First-principles data

In$_{5}$Si$_{2}$ (indium silicide) (P4/mmm) | r²SCAN | density: 5.31 g/cm³ | energy above competing phases: 204 meV/atom | cohesive energy: 2.84 eV/atom | states at Fermi level: 0.42 per eV per atom
IrMo$_{3}$Te$_{5}$ (iridium molybdenum telluride) (P1) | r2SCAN+rVV10 | formation energy: -0.22 eV/atom
Ti$_{4}$MnGaAl$_{2}$ intermetallic (Pmmm), (1 1 0) surface plane | r²SCAN | surface energy: 1.71 J/m2
Y2HfO5 (Pnma) | r²SCAN | formation energy: -3.80 eV/atom
wurtzite-derived Mg2SbN3 (Cmc21) | HSE06 | theoretical least direct gap: 2.70 eV
Ni$_{2}$CrS$_{4}$ (nickel chromium sulfide) (Imma), (1 2 1) surface plane | r²SCAN | surface energy: 0.84 J/m2
Nb$_{3}$Mo$_{2}$C (niobium molybdenum carbide) (P2$_{1}$/m) | r²SCAN | density: 8.84 g/cm³ | energy above competing phases: 44 meV/atom | cohesive energy: 6.67 eV/atom | states at Fermi level: 0.57 per eV per atom
NaBa$_{2}$BrO$_{6}$ (Fm$\bar{3}$m) | r²SCAN | bulk modulus: 91 GPa
Li$_{2}$NiGeO$_{4}$ (Imma) | r2SCAN+U | density: 5.03 g/cm³ | energy above competing phases: 40 meV/atom
SrCaAgF$_{5}$ (strontium calcium silver fluoride) (Cmcm) | r²SCAN | density: 4.68 g/cm³ | cohesive energy: 4.82 eV/atom
CoBe$_{3}$ intermetallic (Fm$\bar{3}$m) | r²SCAN | volume: 8.2 Å³/atom
CoGa$_{2}$VTe$_{6}$ (cobalt gallium vanadium telluride) (C2) | r2SCAN+rVV10 (remark: the magnetic order is undecided) | largest atomic moment: 2.24 μB | magnetisation: 0.00 T | size of the spin polarisation at Fermi level: 0.00 % | lead of parallel spins over the best other order: -4 meV per magnetic atom
Pt$_{2}$MnGa intermetallic (I4/mmm) | r²SCAN | bulk modulus: 191 GPa
AlVBO$_{4}$ (Pnma), double counting: following, bands: pbesol, kelvin: 600 | PBEsol+DMFT at 600 K, paramagnetic | gap of the paramagnet by DMFT: 4.4 eV | paramagnet's largest lasting local moment along one axis by DMFT: 2.96 μB | largest instantaneous local moment along one axis by DMFT: 3.02 μB
YRuVO$_{6}$ (yttrium ruthenium vanadium oxide) (P$\bar{1}$) | r2SCAN+rVV10 | net magnetic moment: 0.01 μB/atom
CaScVO$_{4}$ (calcium scandium vanadium oxide) (Pnma) | HSE06 | theoretical least direct gap: 3.04 eV